{"formula": "amorphous indium zinc oxide with an atomic In:Zn ratio of 1:3", "case": "Zn atom (bonded to 4 O; 3.97 Å from the defect) at interstitial H (charge -1; as H on metal; nearest metals Zn at 1.6 Å, Zn at 1.8 Å, Zn at 1.8 Å, Zn at 2.5 Å and Zn at 3.3 Å)", "xc": "r2SCAN", "remark": "not checked against measurements; a learned potential made the glass; usually not the lowest form at this charge; without the cell's charged background, about 0.2 eV higher per unit of positive charge; with the core hole its sign may differ", "ΔEB(Zn 1s, initial state) with respect to the pristine-film Zn average [eV]": 0.19, "initial-state Zn 1s core-level shift (CLS) from the same atom's binding energy in the pristine structure [eV]": 0.03}
{"formula": "amorphous form of InGaZnO₄", "case": "Zn atom (neighbours O at 1.94, 1.95, 1.95 and 2.26 Å; nearest metal Zn at 3.15 Å; 2.22 Å from the defect) at an O vacancy (charge +2; the missing O was bonded to 2 Ga and 1 Zn; nearest metals Ga at 2.1 Å, Zn at 2.2 Å, Ga at 2.6 Å, Zn at 3.0 Å and In at 3.2 Å)", "xc": "r2SCAN", "remark": "not checked against measurements; a learned potential made the glass; without the cell's charged background, about 0.2 eV higher per unit of positive charge; with the core hole its sign may differ", "ΔEB(Zn 1s, initial state) with respect to the pristine-film Zn average [eV]": 0.09, "initial-state Zn 1s core-level shift (CLS) from the same atom's binding energy in the pristine structure [eV]": 0.62}
{"formula": "amorphous indium gallium zinc oxide with an atomic ratio of In:Ga:Zn = 1:1:2", "case": "Zn atom (bonded to 4 O; 1.97 Å from the defect) at an O vacancy (charge +2; the missing O was bonded to 2 In and 2 Zn; nearest metals Zn at 2.0 Å, In at 2.4 Å, In at 2.4 Å, Zn at 3.0 Å and Ga at 3.4 Å)", "xc": "r2SCAN", "remark": "not checked against measurements; a learned potential made the glass; includes a lasting rearrangement of the glass; without the cell's charged background, about 0.2 eV higher per unit of positive charge; with the core hole its sign may differ", "ΔEB(Zn 1s, initial state) with respect to the pristine-film Zn average [eV]": -0.01, "initial-state Zn 1s core-level shift (CLS) from the same atom's binding energy in the pristine structure [eV]": -0.06}
{"formula": "amorphous indium zinc oxide with an atomic In:Zn ratio of 1:1", "case": "Zn atom (bonded to 4 O; to 5 O without the defect; 2.53 Å from the defect) at an O vacancy (charge +2; the missing O was bonded to 3 In and 2 Zn; nearest metals In at 2.0 Å, In at 2.4 Å, Zn at 2.5 Å, Zn at 2.7 Å and In at 2.7 Å)", "xc": "r2SCAN", "remark": "not checked against measurements; a learned potential made the glass; without the cell's charged background, about 0.2 eV higher per unit of positive charge; with the core hole its sign may differ", "ΔEB(Zn 1s, initial state) with respect to the pristine-film Zn average [eV]": -0.33, "initial-state Zn 1s core-level shift (CLS) from the same atom's binding energy in the pristine structure [eV]": -0.17}